Calculated properties

With HSE06, we obtain for Al₂Ga₃InP₂As₄ in P1 (remark: doubtful: it includes the strain energy of another functional's geometry) an energy of mixing from Ga2AlPAs2 and In2AlPAs2 in the Cm structure of 9.495 meV/atom.